Computed values

According to LAK, substitutional phosphorus on the sulfur site (site 1 of 2) in SrLa2S2Se2 (Cc, #9) (25% P) has a calculated energy gap between occupied and unoccupied states of 0.565 eV. At the PBE level, a free-standing 2D crystal of Hf3S4Se2 (Cm, #8) (2 layers) (remark: doubtful) shows a conduction-band effective mass of 0.39 m_0. According to r2SCAN, a neutral silicon vacancy (next to 1 Si and 3 Sn) in SnSi3 (P3m1, #156) (36-atom cell) has a calculated energy gap between occupied and unoccupied states of 0.000 eV. At the HSE06@PBE level, the (110) surface of thortveitite-type indium pyrosilicate (5.2 Å film) shows a calculated direct band gap of 3.836 eV.